Simulation summary

Formula; Symmetry; Method; Result
orthorhombic FeGaO₃; -; r2SCAN+U; "G-modulus 77 GPa; E 203 GPa"
La₃Co₂B₂N₃; I4/mmm, no. 139; DFT (r2SCAN); "G-modulus 74 GPa; E 193 GPa"
gudmundite (FeSbS); -; DFT (r2SCAN); "G-modulus 105 GPa; E 247 GPa"
Sr₂Pt₄SbAs₂; I4̄m2, no. 119; DFT (r2SCAN); "G-modulus 20 GPa; E 57 GPa"
HfTa₃C₂; P3̄m1, no. 164; DFT (r2SCAN); "G-modulus 92 GPa; E 245 GPa"
Mn₄Fe₃Al₂; P1̄, no. 2; DFT (r2SCAN); "G-modulus 61 GPa; E 153 GPa"
Ti₃AgN; Pm3̄m, no. 221; DFT (r2SCAN); G-modulus 100 GPa
Sr₃Zn₄Ge₄; Immm, no. 71; DFT (r2SCAN); "G-modulus 42 GPa; E 101 GPa"
Mg2RhZn3; R-3m; r2SCAN+rVV10; "G-modulus 57 GPa; E 145 GPa"
Mg₃Fe₄V₆O₂₄; P1̄, no. 2; r2SCAN+U; "G-modulus 46 GPa; E 120 GPa"
Sc₁₅HfW₁₆N₄₈; P1, no. 1; DFT (r2SCAN); "G-modulus 70 GPa; E 187 GPa"
SrAu₂As₄; Fddd, no. 70; DFT (r2SCAN); "G-modulus 12 GPa; E 32 GPa"